A15 V3Si, Be_Si, 1-in-8 replacement / rMS-RPBEl / substitution energy 2.12 eV
LiZrRhSn (space group F-43m), Co substituting for Rh, 1 in 8 / vdW-DF-C09 (remark: doubtful: it includes the strain energy of another functional's geometry) / substitution energy 1.08 eV
GaAlPSb (space group Pm), Se substituting for P (site 1 of 2), 1 in 8 / HSE06 hybrid DFT (remark: doubtful: it includes the strain energy of another functional's geometry) / substitution energy 0.72 eV
Mg2CdZnS4 (space group I-42m, No. 121), Ag_Cd, 1-in-5 replacement / PET-OMat-S (machine-learned potential) / substitution energy 1.47 eV
BaHfAs2O8 (space group P-3, No. 147), Ge_As, 1-in-6 replacement / DFT (PBEsol) / substitution energy 0.98 eV
Ba2WO3F4 (space group Cc, No. 9), Br_O (site 3 of 3), 1-in-12 replacement / r2SCAN meta-GGA / substitution energy 5.30 eV
LiC2HO2 (space group P-1, No. 2), S_O (site 2 of 2), 1-in-16 replacement / HSE06 hybrid DFT (remark: doubtful: the cell isn't fully relaxed) / substitution energy 3.03 eV
PdAl3 (space group Pnma, No. 62), Ga_Al (9-fold site), 1-in-24 replacement / HSE06 hybrid DFT / substitution energy 0.18 eV
Hf4SbAs2P (space group P-6m2, No. 187), Bi_Sb, 1-in-4 replacement / r²SCAN+SOC (remark: doubtful: it includes the strain energy of another functional's geometry) / substitution energy 0.87 eV
CuAu2Te4 (space group C2/m, No. 12), Br_Te (7-fold site), 1-in-16 replacement / DFT (PBEsol) / substitution energy -0.20 eV
Ca3PdGa3Ge2 (space group P31m, No. 157), Si_Ge, 1-in-6 replacement / SOGGA / substitution energy 0.29 eV
ordered Hg0.25Zn0.75Te (space group P1, No. 1), Sb_Te (site 4 of 4), 1-in-16 replacement / PET-OMAD-S (machine-learned potential) / substitution energy 1.01 eV
Y2ZrO5 (space group C2/c, No. 15), N_O (site 3 of 3), 1-in-20 replacement / r2SCAN meta-GGA / substitution energy 5.40 eV
antifluorite Mg2Ge, Zr_Mg, 1-in-16 replacement / AM05 (remark: doubtful) / substitution energy 0.42 eV
fluorite-type PtSn2, Cd_Pt, 1-in-8 replacement / DFT-LDA (remark: doubtful) / substitution energy 2.18 eV
4H-ZnS, Te_S (site 1 of 2), 1-in-16 replacement / HSE06 hybrid DFT / substitution energy 1.26 eV